DFT results

| formula | space group | method | calculated bandgap [eV] |
|---|---|---|---|
| C₂₃H₃₀O₉ | P1 | HSE06 | 4.99 |